DFT results

Compound, System, Functional, Remark, Gibbs free energy change on adsorption (harmonic) at 200 °C and 10 Pa [eV], Gibbs free energy change on adsorption (harmonic) at 300 °C and 10 Pa [eV], Gibbs free energy change on adsorption (harmonic) at 400 °C and 10 Pa [eV]
CH₃CH(CH₃)CH(CH₃)CH₃(ads) on RuAl(110) with Al/Ru termination, -, rev-vdW-DF2, this method missed its lab check on binding energies, 0.42, 0.67, 0.92
Al(N(CH3)2)2Cl adsorbed on Al-terminated NiAl(100), -, RPBE//rev-vdW-DF2, the same calculation in rev-vdW-DF2 missed its lab check on binding energies, -0.38, -0.05, 0.27
Al(N(CH3)2)2(iPr-amd) adsorbed on Al-terminated Ni2Al3(10-11), "iPr-amd: N,N'-diisopropylacetamidinate", rev-vdW-DF2, this method missed its lab check on binding energies, -0.65, -0.27, 0.11
"AlBr adsorbate on D0₂₃-type ZrAl₃(110), Al termination", -, r2SCAN+rVV10//rev-vdW-DF2, "the same calculation in rev-vdW-DF2 missed its lab check on binding energies; some starts fell apart, so it may be short-lived", -1.19, -0.95, -0.72
SiF₃I(ads) on CoSi₂(110) with Co/Si termination, -, rev-vdW-DF2, this method missed its lab check on binding energies, 0.72, 0.96, 1.20
CH₂CCHCCH/Ir(100), -, optB88-vdW//rev-vdW-DF2, the same calculation in rev-vdW-DF2 missed its lab check on binding energies, -3.90, -3.56, -3.23